DFT results

crystal; symmetry; case; method; result
W₂MoSi₆; C222; (001) biaxial strain, ε = -1%; DFT (PBEsol); "a 4.534 angstrom; cell length b 7.861 angstrom; length of lattice vector c 6.641 angstrom; density 8.870 g cm⁻³; mean nearest-neighbor separation 2.564 angstrom; distance from tungsten to the closest atom in its first coordination shell 2.578 angstrom"
AlB2-type LuB2; P6/mmm; -1.5% biaxial strain in the (0001) plane; DFT (PBEsol); "average DOS within approximately ±0.2 eV of the Fermi level 0.298 states/eV per atom; average band velocity magnitude at EF 6.879 10⁵ m/s; strain energy 7.517 meV atom⁻¹; mean biaxial stress (tension positive) -7.189 GPa"
Hf₂ZrSiO₈; I-4m2; -; DFT (PBEsol); "density 7.016 g cm⁻³; mean nearest-neighbor separation 1.841 angstrom; a 6.692 angstrom; length of lattice vector c 6.388 angstrom; mean Zr-site bond distance (CN = 4) 1.926 angstrom"
HfGeO4; P21212; -; DFT (PBE); mh* (harmonic average over directions) 1.550 m_e